When an isolated slab with 6 metal-atom layers built from bulk P21/c HfO2 in the (-111) orientation (bare, doped with 1 Nb for Hf and 1 N for O per 44 Å² cell, dopants in the middle layers) is calculated with one-shot HSE06 on r2SCAN+rVV10 orbitals and geometries (remark: not checked against measurements), the solution energy (taking up monoclinic NbON and giving off monoclinic HfO2) is 0.577 eV per Nb.